DFT results

Formula & Symmetry & Method & DOS near E_F (about ±0.2 eV) [states/eV per atom] \\
\hline
triclinic Sn2In2Ag5 & P-1, triclinic & optPBE-vdW & 0.271 \\